Compound, Symmetry, Functional, Shortest Ir nearest-neighbour distance [Å], Longest center-to-vertex distance in the Ir coordination polyhedron [Å]
monoclinic iridium pernitride, P21/c, DFT-HSE06, 2.028, 2.105